First-principles data

NaBaScSi2O7 [P2_1/m, no. 11] by r²SCAN -> electron effective mass m* 0.59 m_0
Pb2MnI6 [P-31m, no. 162] by r²SCAN+U+rVV10 -> electron effective mass m* 0.47 m_0
AcCmV2O8 [I-4m2] by r²SCAN -> electron effective mass m* 1.20 m_0
SrTeO3 [Pnma] by r²SCAN -> electron effective mass m* 1.60 m_0
Cs3Ge2Br9 [P3m1, no. 156] by r²SCAN+rVV10 -> electron effective mass m* 0.58 m_0
Rb2AsO3F [Pnma, no. 62] by r²SCAN -> electron effective mass m* 0.52 m_0
Sr2CuO2ICl [I4mm, no. 107] by r²SCAN+rVV10 -> electron effective mass m* 1.10 m_0
CsLiSe [P4/nmm, no. 129] by r²SCAN+rVV10 -> electron effective mass m* 0.72 m_0